thallium gallium molybdenum oxide TlGaMo2O8 in P-3m1, #164 by r²SCAN => electrons per atom (filled shells, Tl 6s) 1.9, band centre from the valence band top (filled shells, Tl 6s) -1.62 eV, electrons per atom (filled shells, Tl 6p) 0.4, band centre from the valence band top (filled shells, Tl 6p) -2.32 eV, electrons per atom (filled shells, Ga 4s) 0.4, band centre from the valence band top (filled shells, Ga 4s) -6.34 eV
aluminum chromium sulfide Al2CrS4 in Fd-3m, #227 by r²SCAN => electrons per atom (filled shells, Al 3p) 1.7, electrons per atom (filled shells, Cr 3d) 4.7, band centre from the Fermi level (filled shells, Cr 3d) -1.78 eV, electrons per atom (filled shells, S 3p) 4.7, band centre from the Fermi level (filled shells, S 3p) -3.83 eV